{"formula": "Bi₁₂GeO₂₀", "sg": "I23, #197", "xc": "DFT-r2SCAN", "static dielectric constant ε0": 37.5, "expt.": "static permittivity = 40 (cubic, single crystal)"}